| compound | symmetry | case | theory | calculated band gap [eV] | experiment |
|---|---|---|---|---|---|
| BN (boron nitride) | Fmm2 | at 4 GPa | DFT-r2SCAN | 3.45 | BN (phase not stated) at ambient pressure: band gap = 6.4 eV (300 K, indirect) |
| AlCu | Pmmn | on the lattice of PtCu | DFT-PBEsol | 0.00 | unstrained AlCu (body-centered orthorhombic): band gap = 0 eV (metallic, no gap) |